Formula & Symmetry & Method & Result \\
\hline
CuLiTe & P4/nmm & r2SCAN & hole eff. mass (ab plane) 0.33 m_0; m$_h$* along c 0.68 m_0 \\
TcTlKCl$_6$ & P$\bar{3}$1c & r2SCAN+rVV10 & hole eff. mass (ab plane) 3.3 m_0; m$_h$* along c 2.7 m_0 \\
NiP3O9 & P-1 & r2SCAN+U & hole mass 18° off [111] 11 m_0; hole mass 22° off [1$\bar{1}$$\bar{1}$] 34 m_0 \\
Er(ClO4)3·H2O & P-1 & r2SCAN & hole mass 18° off [1$\bar{1}$0] 42 m_0 \\
C10H15N3O4 & Pc & r2SCAN+rVV10 & m* of holes at 4° from the a-axis 2.6 m_0; m$_h$ at 4° to the (001) plane normal 3.9 m_0 \\
ScPaGeO6 & P-31c & r2SCAN & hole eff. mass (ab plane) 6.5 m_0; m$_h$* along c 1.4 m_0 \\
NbPbF$_7$ & P2$_1$/m & r2SCAN & hole mass 6° off [10$\bar{1}$] 1.5 m_0; hole mass 25° off [101] 3.9 m_0; hole effective mass along the b axis 5.7 m_0 \\
CeAgNa$_2$Br$_8$ & P$\bar{1}$ & r2SCAN+rVV10 & m$_h$* along c 3.5 m_0; m* of holes at 2° from the a-axis 37 m_0 \\
Bi$_2$ZnCaSr & Cmc2$_1$ & r2SCAN+rVV10 & m$_h$* along c 0.12 m_0; hole effective mass along the b axis 0.45 m_0; m*$_h$,a 0.64 m_0 \\
ZrTlPS$_5$ & P$\bar{1}$ & r2SCAN+rVV10 & hole mass 21° off [1$\bar{1}$$\bar{1}$] 0.94 m_0; hole mass 15° off [111] 2.7 m_0; hole mass 13° off [01$\bar{1}$] 6.3 m_0 \\
CeGdCu2O2S2 & P4mm & r2SCAN & hole eff. mass (ab plane) 16 m_0 \\
ULa$_2$Ba$_3$P$_6$ & C2/m & r2SCAN+rVV10 & m* of holes at 7° from the a-axis 1.2 m_0; m$_h$ at 7° to the (001) plane normal 1.7 m_0; hole effective mass along the b axis 1.7 m_0 \\
UPm$_6$S$_{12}$ & R$\bar{3}$ & r2SCAN+rVV10 & hole eff. mass (ab plane) 3.1 m_0; m$_h$* along c 6.8 m_0 \\
NiY$_2$RaO$_5$ & Immm & r2SCAN+U & m*$_h$,a 0.70 m_0; m$_h$* along c 2.7 m_0; hole effective mass along the b axis 7.2 m_0 \\
CuLaSrSe$_3$ & Cmcm & r2SCAN+rVV10 & m*$_h$,a 1.2 m_0; hole effective mass along the b axis 1.7 m_0; m$_h$* along c 1.9 m_0 \\
Li$_4$TeO$_5$ & P$\bar{1}$ & r2SCAN & hole mass 13° off [110] 2.2 m_0; hole mass 5° off [101] 4.2 m_0; hole mass 29° off [011] 10 m_0 \\
AlCeK$_2$Si$_4$O$_{12}$ & C2/c & r2SCAN+U & hole effective mass along the b axis 33 m_0 \\
C$_{11}$H$_{18}$BNO$_5$ & P2$_1$ & r2SCAN+rVV10 & hole effective mass along the b axis 2.5 m_0; m*$_h$,a 36 m_0 \\
VSnInCl$_6$ & P312 & r2SCAN+U+rVV10 & hole eff. mass (ab plane) 3.3 m_0; m$_h$* along c 1.5 m_0 \\
YCaAsSe & R3m & r2SCAN+rVV10 & hole eff. mass (ab plane) 0.45 m_0; m$_h$* along c 0.64 m_0 \\
PaTbSe$_4$ & C2/m & r2SCAN+rVV10 & m$_h$ at 4° to the (001) plane normal 0.40 m_0; hole effective mass along the b axis 0.62 m_0; m* of holes at 4° from the a-axis 1.9 m_0 \\
V$_2$PbSr$_2$O$_8$ & R3m & r2SCAN & hole eff. mass (ab plane) 2.3 m_0; m$_h$* along c 3.5 m_0 \\
C$_6$H$_{18}$HgMnN$_4$Sb$_2$Se$_5$ & P$\bar{1}$ & r2SCAN+rVV10 & hole mass 3° off [1$\bar{1}$0] 2.6 m_0; m$_h$ at 13° to [001] 6.5 m_0; hole mass 31° off [11$\bar{1}$] 16 m_0 \\
K$_4$Rb$_3$CsBr$_8$ & R$\bar{3}$m & r2SCAN+rVV10 & hole eff. mass (ab plane) 3.6 m_0; m$_h$* along c 3.8 m_0 \\
UNaRb2Cl8 & P2/m, No. 10 & r2SCAN+U & m*$_h$ (∥ [10$\bar{1}$]) 4.6 m_0 \\
ZnThPN & R$\bar{3}$m & r2SCAN & hole eff. mass (ab plane) 0.45 m_0; m$_h$* along c 2.4 m_0 \\
Zr2ON2 & P1 & r2SCAN & hole mass 4° off [101] 1.0 m_0; hole mass 11° off [011] 1.8 m_0; hole mass 11° off [110] 5.1 m_0 \\
Sr$_2$RbSbO$_5$ & Immm & r2SCAN & hole effective mass along the b axis 1.7 m_0; m$_h$* along c 6.0 m_0; m*$_h$,a 15 m_0 \\
Gd2O2BrCl & P4mm & r2SCAN+rVV10 & hole eff. mass (ab plane) 1.8 m_0; m$_h$* along c 2.1 m_0 \\
Na2ThSnTe4 & P2/m & r2SCAN+rVV10 & m$_h$ at 4° to the (001) plane normal 0.38 m_0; hole effective mass along the b axis 0.76 m_0; m* of holes at 4° from the a-axis 2.0 m_0 \\
MoSr$_3$N$_4$ & Pmn2$_1$ & r2SCAN & hole effective mass along the b axis 1.9 m_0; m*$_h$,a 3.1 m_0; m$_h$* along c 4.2 m_0 \\
CsBaFe2Br8 & P1 & r2SCAN+U+rVV10 & hole effective mass at 4° from the b axis 10 m_0 \\